hydroxylated monoclinic HfO2(-111), with 2.3 terminal OH and 2.3 bridging OH per nm², reaction Mo(CO)6 → Mo(CO)5* + CO (neutral ligand's displacement), 1.31 nm² cell | transition-state theory on HSE06-D3(BJ)//r2SCAN+rVV10 (remark: not checked against measurements; the barrier may be largely the molecule's release from another site) | log10 of the reaction rate per free site in s⁻¹ from the gas at 1 Torr and 100 °C -3.3 | log10 of the reaction rate per free site in s⁻¹ from the gas at 1 Torr and 200 °C -2.5 | log10 of the reaction rate per free site in s⁻¹ from the gas at 1 Torr and 300 °C -2.0 | log10 of the reaction rate per free site in s⁻¹ from the gas at 1 Torr and 400 °C -1.6
Si(001)-2x1:H containing one Ge atom in the subsurface position right below the reaction site, reaction Si3H8(g) + H* → SiH3* + Si2H6(g) (exchange with a surface group; the molecule's Si atom gives one of its own H atoms to the leaving group, and takes the surface's) at a surface Si atom, 2.36 nm² cell | transition-state theory on HSE06-D3(BJ)//r2SCAN+rVV10 (remark: not checked against measurements; a higher saddle may lie on the way; a lower path may exist) | log10 of the reaction rate per free site in s⁻¹ from the gas at 1 Torr and 400 °C -8.7 | log10 of the reaction rate per free site in s⁻¹ from the gas at 1 Torr and 600 °C -6.4 | log10 of the reaction rate per free site in s⁻¹ from the gas at 1 Torr and 800 °C -4.9 | log10 of the reaction rate per free site in s⁻¹ from the gas at 1 Torr and 1000 °C -3.8 | base-10 logarithm of the rate constant (s⁻¹) at 400 °C, with the adsorbed state as the initial state -1.4 | base-10 logarithm of the rate constant (s⁻¹) at 600 °C, with the adsorbed state as the initial state 1.8
Ge(110), with one H on each top Ge atom, etch step (*Ge)(*GeH)2GeH + HBr(g) → (*Ge)(*GeH)2GeBr + H2(g) (HBr replacing H), 1.36 nm² cell | transition-state theory on HSE06-D3(BJ)//r2SCAN+rVV10 with a CCSD(T) cluster correction (remark: r2SCAN+rVV10 missed its lab check on barriers) | log10 of the reaction rate per free site in s⁻¹ from the gas phase at 1 Torr and 25 °C -18.9 | log10 of the reaction rate per free site in s⁻¹ from the gas phase at 1 Torr and 250 °C -9.3 | log10 of the reaction rate per free site in s⁻¹ from the gas phase at 1 Torr and 600 °C -4.1 | log10 of the forward rate constant (s⁻¹) at 25 °C, starting from the adsorbed reactant -11.8 | log10 of the forward rate constant (s⁻¹) at 250 °C, starting from the adsorbed reactant -1.3
β-Si3N4(0001) with 6.0 NH2 and 6.0 NH per nm², etch step (*N)2(*NH)SiH + H2O(g) → (*N)2(*NH)Si(OH) + H2(g) (H2O replacing H), 1.50 nm² cell | transition-state theory on HSE06-D3(BJ)//r2SCAN+rVV10 with a CCSD(T) cluster correction (remark: r2SCAN+rVV10 missed its lab check on barriers) | log10 of the reaction rate per free site in s⁻¹ from the gas phase at 1 Torr and 25 °C -27.5 | log10 of the reaction rate per free site in s⁻¹ from the gas phase at 1 Torr and 250 °C -14.7 | log10 of the reaction rate per free site in s⁻¹ from the gas phase at 1 Torr and 600 °C -7.8 | log10 of the forward rate constant (s⁻¹) at 25 °C, starting from the adsorbed reactant -25.0 | log10 of the forward rate constant (s⁻¹) at 250 °C, starting from the adsorbed reactant -8.7 | log10 of the forward rate constant (s⁻¹) at 600 °C, starting from the adsorbed reactant 0.0
Si(100) 2×1 with both atoms of every dimer bearing one H, etch step F2(g) → 2 F (together on a further Si), with the surface's Si-Si and Si-H parted (the first reaction of F2 near the Si-Si dimer bond of (*Si)2(*SiH)SiF), 1.18 nm² cell | transition-state theory on r2SCAN+rVV10 (remark: this method missed its lab check on barriers; another bond may react more easily; the saddle may be that of another motion) | log10 of the reaction rate per free site (s⁻¹) from the gas at 1 Torr and 250 °C 4.6 | log10 of the reaction rate per free site (s⁻¹) from the gas at 1 Torr and 600 °C 4.5
α-quartz SiO2(0001) with 9.7 geminal silanols per nm², etch step (*O)2SiF(OH) + HF(g) → (*O)2SiF2 + H2O(g) (HF replacing OH), 1.44 nm² cell | transition-state theory on rev-vdW-DF2//r2SCAN+rVV10 (remark: r2SCAN+rVV10 missed its lab check on barriers) | log10 of the reaction rate per free site in s⁻¹ from the gas phase at 1 Torr and 25 °C -5.4 | log10 of the reaction rate per free site in s⁻¹ from the gas phase at 1 Torr and 250 °C -2.2 | log10 of the reaction rate per free site in s⁻¹ from the gas phase at 1 Torr and 600 °C -0.5 | log10 of the forward rate constant (s⁻¹) at 25 °C, starting from the adsorbed reactant -3.5 | log10 of the forward rate constant (s⁻¹) at 250 °C, starting from the adsorbed reactant 3.2 | log10 of the forward rate constant (s⁻¹) at 600 °C, starting from the adsorbed reactant 6.7
H-covered (0001) surface of 4H-SiC, reaction SiCl2(g) + H* → SiHCl2* (insertion in a surface bond) at a surface Si atom, 0.98 nm² cell | transition-state theory on RPBE//r2SCAN+rVV10 (remark: not checked against measurements) | log10 of the reaction rate per free site in s⁻¹ from the gas at 1 Torr and 1100 °C -3.0 | log10 of the reaction rate per free site in s⁻¹ from the gas at 1 Torr and 1350 °C -2.2 | log10 of the reaction rate per free site in s⁻¹ from the gas at 1 Torr and 1600 °C -1.6
bare (010) surface of α-MoO$_3$, ligand transfer O* + COCl2 → O-COCl* + Cl*, which hands Cl to a top Mo atom (originally bonded to 6 O), 1.29 nm² cell | transition-state theory on r2SCAN+rVV10 (remark: not checked against measurements; the slab may be too thin) | log10 of the reaction rate per free site (s⁻¹) from the gas at 1 Torr and 150 °C -15.7 | log10 of the reaction rate per free site (s⁻¹) from the gas at 1 Torr and 250 °C -12.5 | log10 of the reaction rate per free site (s⁻¹) from the gas at 1 Torr and 350 °C -10.3 | base-10 logarithm of the forward rate constant in s⁻¹ at 150 °C, with the adsorbed state as the initial state -8.0 | base-10 logarithm of the forward rate constant in s⁻¹ at 250 °C, with the adsorbed state as the initial state -4.2 | base-10 logarithm of the forward rate constant in s⁻¹ at 350 °C, with the adsorbed state as the initial state -1.6
adsorbate-free amorphous InGaZnO$_4$, etch step CF4(g) → CF3 (on 1 O) + F (on 1 Ga and 1 Zn) (CF4 breaking its C-F bond), 1.16 nm² cell | transition-state theory on r2SCAN+rVV10 (remark: not checked against measurements; one patch of a glass that a learned potential made) | log10 of the reaction rate per free site in s⁻¹ from the gas phase at 1 Torr and 25 °C -27.0 | log10 of the reaction rate per free site in s⁻¹ from the gas phase at 1 Torr and 250 °C -14.4 | log10 of the reaction rate per free site in s⁻¹ from the gas phase at 1 Torr and 600 °C -7.5 | log10 of the forward rate constant (s⁻¹) at 25 °C, starting from the adsorbed reactant -23.6 | log10 of the forward rate constant (s⁻¹) at 250 °C, starting from the adsorbed reactant -8.3 | log10 of the forward rate constant (s⁻¹) at 600 °C, starting from the adsorbed reactant -0.1
α-AlF3(01-12) with one added AlF3 unit, ligand transfer F* + BBr3 → Br* + BFBr2, which hands Br to the added Al atom (originally bonded to 5 F), 1.92 nm² cell | transition-state theory on RPBE//r2SCAN+rVV10 (remark: r2SCAN+rVV10 missed its lab check on barriers; the barrier may be largely the molecule's release from another site) | log10 of the reaction rate per free site (s⁻¹) from the gas at 1 Torr and 150 °C -10.1 | log10 of the reaction rate per free site (s⁻¹) from the gas at 1 Torr and 250 °C -8.1 | log10 of the reaction rate per free site (s⁻¹) from the gas at 1 Torr and 350 °C -6.7
fluorinated (0001)-oriented alpha-phase Al$_2$O$_3$, fluorine areal density 15.3×10¹⁴ cm⁻², ligand transfer F* + AlCl3 → Cl* + AlFCl2, which hands Cl to a top Al atom (originally bonded to 3 O and 3 F), 1.37 nm² cell | transition-state theory on ωB97M-V//r2SCAN+rVV10 (remark: r2SCAN+rVV10 missed its lab check on barriers; a surface atom is also pulled from its site; the products lie above the transition state) | log10 of the reaction rate per free site (s⁻¹) from the gas at 1 Torr and 150 °C -12.4 | log10 of the reaction rate per free site (s⁻¹) from the gas at 1 Torr and 250 °C -9.8 | log10 of the reaction rate per free site (s⁻¹) from the gas at 1 Torr and 350 °C -7.9 | base-10 logarithm of the forward rate constant in s⁻¹ at 150 °C, with the adsorbed state as the initial state -5.8 | base-10 logarithm of the forward rate constant in s⁻¹ at 250 °C, with the adsorbed state as the initial state -2.3 | base-10 logarithm of the forward rate constant in s⁻¹ at 350 °C, with the adsorbed state as the initial state 0.0
otherwise H-covered AlN(0001), reaction GaH(g) + NH2* → NH(GaH2)* (insertion in a surface bond) at a surface Al atom, H on three top atoms in four, a neighbouring Al bears H, 1.00 nm² cell | transition-state theory on HSE06-D3(BJ)//r2SCAN+rVV10 (remark: not checked against measurements; a lower path may exist; the surface rearranged as it relaxed) | log10 of the reaction rate per free site in s⁻¹ from the gas at 1 Torr and 1100 °C 1.7 | log10 of the reaction rate per free site in s⁻¹ from the gas at 1 Torr and 1350 °C 1.9 | log10 of the reaction rate per free site in s⁻¹ from the gas at 1 Torr and 1600 °C 2.1 | base-10 logarithm of the rate constant (s⁻¹) at 1100 °C, with the adsorbed state as the initial state 2.4 | base-10 logarithm of the rate constant (s⁻¹) at 1350 °C, with the adsorbed state as the initial state 4.1 | base-10 logarithm of the rate constant (s⁻¹) at 1600 °C, with the adsorbed state as the initial state 5.4
otherwise pristine GaP(001)-2×4 in the mixed-dimer model, reaction PH3(g) + CH3* → PH2* + CH4(g) (exchange with a surface group; the molecule's H atom bonds to the surface group's C atom, and the rest of the molecule stays on the surface) at a surface Ga atom, a neighbouring P bears H, 2.36 nm² cell | transition-state theory on ωB97M-V//r2SCAN+rVV10 (remark: not checked against measurements) | log10 of the reaction rate per free site in s⁻¹ from the gas at 1 Torr and 400 °C -10.0 | log10 of the reaction rate per free site in s⁻¹ from the gas at 1 Torr and 550 °C -7.8 | log10 of the reaction rate per free site in s⁻¹ from the gas at 1 Torr and 700 °C -6.2 | base-10 logarithm of the rate constant (s⁻¹) at 400 °C, with the adsorbed state as the initial state -4.2 | base-10 logarithm of the rate constant (s⁻¹) at 550 °C, with the adsorbed state as the initial state -1.3 | base-10 logarithm of the rate constant (s⁻¹) at 700 °C, with the adsorbed state as the initial state 0.7
β-ZrF4(-111), ligand transfer F* + HCl → Cl* + HF, which hands Cl to a top Zr atom (originally bonded to 6 F), 1.80 nm² cell | transition-state theory on rev-vdW-DF2//r2SCAN+rVV10 (remark: r2SCAN+rVV10 missed its lab check on barriers; the products lie above the transition state) | log10 of the reaction rate per free site (s⁻¹) from the gas at 1 Torr and 150 °C -0.3 | log10 of the reaction rate per free site (s⁻¹) from the gas at 1 Torr and 250 °C 0.2 | log10 of the reaction rate per free site (s⁻¹) from the gas at 1 Torr and 350 °C 0.6 | base-10 logarithm of the forward rate constant in s⁻¹ at 150 °C, with the adsorbed state as the initial state 5.7 | base-10 logarithm of the forward rate constant in s⁻¹ at 250 °C, with the adsorbed state as the initial state 6.9 | base-10 logarithm of the forward rate constant in s⁻¹ at 350 °C, with the adsorbed state as the initial state 7.6
bare C-type (bixbyite) In$_2$O$_3$(111), etch step CH3Cl(g) → CH3 (on 1 O) + Cl (on 2 In) (CH3Cl breaking its C-Cl bond), 1.78 nm² cell | transition-state theory on r2SCAN+rVV10 (remark: not checked against measurements) | log10 of the reaction rate per free site in s⁻¹ from the gas phase at 1 Torr and 250 °C -5.3 | log10 of the reaction rate per free site in s⁻¹ from the gas phase at 1 Torr and 600 °C -2.2 | log10 of the forward rate constant (s⁻¹) at 25 °C, starting from the adsorbed reactant -13.5 | log10 of the forward rate constant (s⁻¹) at 250 °C, starting from the adsorbed reactant -2.4 | log10 of the forward rate constant (s⁻¹) at 600 °C, starting from the adsorbed reactant 3.5